Calculated properties

- SrSnO2 (space group Pmmn, No. 59): r2SCAN meta-GGA formation enthalpy -2.15 eV atom⁻¹
- ScRhH6 (space group R-3m, No. 166): r2SCAN meta-GGA formation enthalpy -0.29 eV atom⁻¹
- PtAl4Ga (space group P4/mmm, No. 123): r2SCAN+rVV10 formation enthalpy -0.53 eV atom⁻¹
- BeCd3Se2Te2 (space group Cmm2, No. 35): DFT (PBEsol) formation enthalpy -0.45 eV atom⁻¹
- ordered AlP0.4As0.6 (space group I-4m2, No. 119): WC formation enthalpy -0.53 eV atom⁻¹
- Hg3SSe2 (space group P3m1, No. 156): r2SCAN-L formation enthalpy -0.16 eV atom⁻¹
- Cd2HfO4 (space group C2/m, No. 12): DFT (PBEsol) formation enthalpy -2.04 eV atom⁻¹
- K3BrCl2F6 (space group C2/m, No. 12): HSE06 hybrid DFT formation enthalpy -1.74 eV atom⁻¹
- Li2Mg2TlGaO6 (space group C2, No. 5): HSE06 hybrid DFT formation enthalpy -1.93 eV atom⁻¹
- NaLa2TaS2O4 (space group P1): DFT (PBEsol) formation enthalpy -2.63 eV atom⁻¹
- ordered CsK0.5Rb0.5Te (space group P-4m2, No. 115): HSE06 hybrid DFT formation enthalpy -1.12 eV atom⁻¹
- FrBiBr6 (space group R-3): HSE06 hybrid DFT formation enthalpy -0.79 eV atom⁻¹
- ScPdGe (space group P-62m): r2SCAN meta-GGA formation enthalpy -0.99 eV atom⁻¹
- Ni3Se4O2 (space group R3): DFT-LDA formation enthalpy -0.29 eV atom⁻¹
- Sc2VC2 (space group C2/c, No. 15): optB88-vdW (remark: doubtful: it includes the strain energy of another functional's geometry) formation enthalpy -0.67 eV atom⁻¹
- Zr4GaN2S (space group P-6m2): SevenNet-0 (machine-learned potential) formation enthalpy -1.38 eV atom⁻¹